Calculated properties

Ga3PAsSb (Cmc21) by DFT-r2SCAN -> theoretical band gap 0.7 eV